CH3CH2CH2CH2 adsorbed on Al-terminated RuAl(100)
functional: rev-vdW-DF2
net Bader charge on the adsorbate: -0.83 e
work function change on adsorption (one adsorbate per 1.07 nm²): 0.14 eV
highest harmonic wavenumber of the adsorbate: 3002 cm-1